First-principles data

According to r2SCAN, GeNi2Rh2Si [P4mm] has a formation enthalpy of -0.54 eV/atom.
At the r2SCAN level, Fe4SnP12 [Im-3] shows a formation enthalpy of -0.24 eV/atom.
At the r²SCAN+rVV10 level, NaSe2Tl3 [C2/m] shows a formation enthalpy of -0.60 eV/atom.
According to r2SCAN, Cu2Pd3Ti2 [C2/m] has a formation enthalpy of -0.45 eV/atom.